First-principles data

Compound, Case, Functional, Remark, Transition-state energy relative to the separately adsorbed reactants [eV]
reaction SiBr* + H* → HBr* + Si* on Mo/Si-terminated tetragonal MoSi2(110), -, optB88-vdW//rev-vdW-DF2, "the same calculation in rev-vdW-DF2 missed its lab check; the path's real top is probably higher; only an estimate, as no saddle converged", 1.23
reaction Ir(EtCp)(chd)* + O* → Ir(cyclo[CH2CHCHCHCHCH])(EtCp)* + OH* on Ir(211) precovered with 7.7 O per nm², "1.82 nm² cell, chd: 1,3-cyclohexadiene", RPBE//rev-vdW-DF2, "an adsorbate's ring lies on the surface, and has nearly left its metal", 0.70
the reaction cyclo[C(CH)CHCHCHCH]* + O* → cyclo[C(C)CHCHCHCH]* + OH* on Rh(100), -, optB88-vdW//rev-vdW-DF2, the same calculation in rev-vdW-DF2 missed its lab check, 1.10
reaction Mo(CH2CHCH2)Cp(CO)2* + O* → Mo(cyclo[CCHCHCHCH])(CH2CHCH2)(CO)2* + OH* on Mo(110) precovered with 4.6 O per nm², cell cross-section 1.75 nm^2, r²SCAN+rVV10//rev-vdW-DF2, "the same calculation in rev-vdW-DF2 missed its lab check on clean surfaces' barriers; the barrier may be too high, as the path starts above the reactants' lowest state", 2.23
Langmuir–Hinshelwood step NH₃* + F* → NH₂* + HF* on the (0001) surface of Ru precovered with 11.8 F per nm², cell cross-section 1.02 nm^2, optB88-vdW//rev-vdW-DF2, the same calculation in rev-vdW-DF2 missed its lab check on clean surfaces' barriers, 1.62